Calculated properties

At the PBEsol level, the band of the O-H stretch of hydrogen-bonded OH bonded to In and Zn (one mode per cell) at the reacting site before the step O-H* + AlMe3 → O-AlMe2* + CH4 on amorphous InGaZnO₄ surface model (OH coverage = 6.9 nm⁻²) (1.2 nm² cell) (remark: such values missed their lab check in r2SCAN+rVV10; one small patch, and a learned potential made the glass) shows a harmonic frequency of 3449 cm-1. At the r2SCAN level, an O atom (bonded to 3 In and 1 Zn; 2.61 Å from the defect) at interstitial H (charge -1; as H on metal; nearest metals Zn at 1.7 Å, In at 2.1 Å, In at 2.2 Å, In at 3.0 Å and In at 3.0 Å) in amorphous In-Zn mixed oxide with a molar In-to-Zn ratio of 2:1 (remark: not checked against measurements; a learned potential made the glass; usually not the lowest form at this charge; without the cell's charged background, about 0.2 eV higher per unit of positive charge; with the core hole its sign may differ) shows an O 1s XPS binding energy shift (initial-state approximation) referenced to the mean of all O sites in the defect-free film of -0.03 eV and a change in the atom's initial-state O 1s binding energy on introducing the defect of 0.01 eV.